Calculated properties

Formula  System  Functional  Remark  Result
clean (111) surface of platinum  C atom (in CO; bonded to O, and to 3 Pt of the surface) of the adsorbed product of the step CCTBA → CO* + C11H10Co2O5* (CCTBA dissociates at its Co-C bond), adsorbed at an areal density of 0.94/nm²  PBEsol ΔSCF on r2SCAN+rVV10 geometries  its lab check passed, but had no case like this; the program warned about the relaxation's electronic state; the product may have lower forms  C 1s binding energy (referenced to the Fermi level, calibrated to one measured line) 285.87 eV
bare β-Si3N4(0001)  C atom (bonded to O and Mo, and to N of the surface; one of 2 alike) of intact adsorbed Mo(CO)6, coverage 0.67 per nm²  PBEsol ΔSCF on r2SCAN+rVV10 geometries  its lab check passed, but had no case like this; the surface is metastable, as it has a lower form; at best metastable, as a reacted form is lower; less sure, as electrons probably drifted into a level that the hole pulls down  C 1s binding energy (referenced to the vacuum level of the adsorbate-free surface, calibrated to one measured line) 292.49 eV
surface-hydroxylated anatase TiO2(001) (4.7 OH_t/nm²)  C atom (bonded to 3 H and C) of intact adsorbed Si(nPr)(OMe)3, adsorbed at an areal density of 0.78/nm²  PBEsol ΔSCF on r2SCAN+rVV10 geometries  its lab check passed, but had no case like this; the real surface's full reconstruction is left out  C 1s binding energy (referenced to the vacuum level of the adsorbate-free surface, calibrated to one measured line) 290.16 eV
fluorinated monoclinic HfO2(-111), with 18.3 F per nm²  C atom (bonded to 3 H and C; one of 6 alike) of intact adsorbed SiH2(NHtBu)2, coverage 0.76 per nm²  r2SCAN ΔSCF on r2SCAN+rVV10 geometries  its lab check passed, but had no case like this; the surface is metastable, as it has a lower form; a bond of the surface opens  C 1s binding energy (referenced to the vacuum level of the adsorbate-free surface, calibrated to one measured line) 289.98 eV
clean (10-10)-oriented GaN surface  C atom (bonded to H, 2 C and Co; one of 5 alike) of intact adsorbed CoCp(CO)2, adsorbed at an areal density of 1.01/nm²  PBEsol ΔSCF on r2SCAN+rVV10 geometries  its lab check passed, but had no case like this  C 1s binding energy (referenced to the vacuum level of the adsorbate-free surface, calibrated to one measured line) 290.19 eV
clean (10-10)-oriented AlN surface  C atom (bonded to O and Mo; C-O 1.21 Å, C-Mo 1.95 Å; one of 2 alike) of intact adsorbed Mo(CO)6, adsorbed at an areal density of 1.08/nm²  r2SCAN ΔSCF on r2SCAN+rVV10 geometries  its lab check passed, but had no case like this; a bond of the surface opens  C 1s binding energy (referenced to the vacuum level of the adsorbate-free surface, calibrated to one measured line) 290.68 eV
bare W(110)  C atom (in C2H4; bonded to 2 H and C, and to 3 W of the surface) of the adsorbed product of the step Et* → CH2=CH2* + H* (earlier: Et is adsorbed alone), coverage 0.88 per nm²  PBEsol ΔSCF on r2SCAN+rVV10 geometries  its lab check passed, but had no case like this; the product may have lower forms  C 1s binding energy (referenced to the Fermi level, calibrated to one measured line) 284.75 eV
bare Ge(100) in the p(2×2) buckled-dimer reconstruction  C atom (bonded to 3 F and C) of intact adsorbed CF3COOH, adsorbed at an areal density of 0.78/nm²  PBEsol ΔSCF on r2SCAN+rVV10 geometries  less sure, as electrons probably drifted into a level that the hole pulls down  C 1s binding energy (referenced to the vacuum level of the adsorbate-free surface, calibrated to one measured line) 296.01 eV
(101)-oriented α-cristobalite SiO2 with a single-silanol surface concentration of 4.9 × 10¹⁴ cm⁻²  C atom (in C4H10BO2; bonded to 2 H, O and C; one of 2 alike) of the adsorbed product of the step O-H* + B(OEt)3 → O-B(OEt)2* + EtOH, adsorbed at an areal density of 0.61/nm²  PBEsol ΔSCF on r2SCAN+rVV10 geometries  its lab check passed, but had no case like this; the product may have lower forms  C 1s binding energy (referenced to the vacuum level of the adsorbate-free surface, calibrated to one measured line) 291.87 eV
Si0.5Ge0.5(100)-2×1 with 1 ML of Cl (one on every dimer atom)  C atom (in C2H5; bonded to 3 H and C) of reacted ZnEt2 (split into C2H5ClZn (with Cl from the slab, on Cl) and C2H5 (on Ge)), adsorbed at an areal density of 0.82/nm²  HSE06 ΔSCF on r2SCAN+rVV10 geometries  its lab check passed, but had no case like this; one random arrangement of the alloy; other products may be lower  C 1s binding energy (referenced to the vacuum level of the adsorbate-free surface, calibrated to one measured line) 289.81 eV
clean (110) surface of molybdenum  C atom (bonded to H and 2 C, and to Mo of the surface; C-C 1.46 to 1.47 Å, C-surface Mo 2.45 Å) of intact adsorbed (benzene)(1,3-cyclohexadiene)ruthenium, adsorbed at an areal density of 0.89/nm²  RPBE ΔSCF on r2SCAN+rVV10 geometries  its lab check passed, but had no case like this; partly dissociated, with a bond stretched by over 18%  C 1s binding energy (referenced to the Fermi level, calibrated to one measured line) 284.43 eV
bare TiN(100)  C atom (in C6H14N; bonded to H, N and 2 C; one of 2 alike) of the adsorbed product of the step SiH3* → SiH2* + H* (earlier: SiH3(NiPr2) dissociates at its bond to NiPr2), coverage 0.86 per nm²  RPBE ΔSCF on r2SCAN+rVV10 geometries  its lab check passed, but had no case like this; the product may have lower forms; the hole is probably overscreened in this small cell  C 1s binding energy (referenced to the Fermi level, calibrated to one measured line) 286.21 eV
clean (0001) surface of ruthenium  C atom (bonded to H, 2 C and Hf; one of 5 alike) of intact adsorbed HfCp2Cl2, adsorbed at an areal density of 0.99/nm²  RPBE ΔSCF on r2SCAN+rVV10 geometries  its lab check passed, but had no case like this; partly dissociated, with a bond stretched by over 18%  C 1s binding energy (referenced to the Fermi level, calibrated to one measured line) 284.42 eV
clean (110)-oriented GaAs surface  C atom (bonded to 3 H and C) of intact adsorbed Pt(MeCp)Me3, adsorbed at an areal density of 0.74/nm²  PBEsol ΔSCF on r2SCAN+rVV10 geometries  its lab check passed, but had no case like this; partly dissociated, with a bond stretched by over 18%  C 1s binding energy (referenced to the vacuum level of the adsorbate-free surface, calibrated to one measured line) 289.86 eV
clean (111) surface of copper  C atom (in C2H5; bonded to 3 H and C; one of 2 alike) of the adsorbed product of the step ZnEt* → Zn* + Et* (earlier: ZnEt2 dissociates at its bond to Et), adsorbed at an areal density of 1.14/nm²  r2SCAN ΔSCF on r2SCAN+rVV10 geometries  its lab check passed, but had no case like this; the product may have lower forms  C 1s binding energy (referenced to the Fermi level, calibrated to one measured line) 284.40 eV
clean (110)-oriented InAs surface  C atom (in C2H6Al; bonded to 3 H and Al; C-Al 1.98 Å) of the adsorbed product of the step AlMe3 → AlMe2* + Me*, adsorbed at an areal density of 0.64/nm²  r2SCAN ΔSCF on r2SCAN+rVV10 geometries  its lab check passed, but had no case like this; the product may have lower forms  C 1s binding energy (referenced to the vacuum level of the adsorbate-free surface, calibrated to one measured line) 288.33 eV